Calculated properties

Formula & Symmetry & Functional & Remark & Volume [Å³ per atom] \\
\hline
Cs2MgBr2Cl2 & I4/mmm & PBEsol & - & 32.5 \\
Mg2Au2Ag3 & C2/m & MACE-MPA-0 (machine-learned potential) & - & 18.1 \\
Au5Ag6Ga & Immm & r2SCAN & - & 17.3 \\
Hf6Ti6Al3In & Fmm2 & r2SCAN & - & 18.9 \\
Ti4SiC2 & Cmcm & HSEsol & - & 12.3 \\
V3WC4 & Fmm2 & PET-OMat-S (machine-learned potential) & - & 9.5 \\
CaIr2In7 & I4/mmm & PBEsol & - & 22.3 \\
ScMnSi & P4/nmm & HISS & doubtful & 17.8 \\
TiCo2As2 & P-3m1 & PBEsol & - & 14.3 \\
Cs2I3BrF2 & I4mm & LDA & - & 34.2 \\
NiSbAs & Pmn2_1 & MACE-MPA-0 (machine-learned potential) & - & 18.9 \\
Co2Ni2Ru3 & Cm & SevenNet-0 (machine-learned potential) & - & 12.2 \\
Ti4RhAl3 & P1 & HSE03 & - & 15.8 \\
Sc5Al3 & P4/mmm & r2SCAN & - & 20.7 \\
SrAg2TeS & Cmcm & PBEsol & - & 24.9 \\
TiMo2S3Se3 & Cm & rVV10 & - & 20.3 \\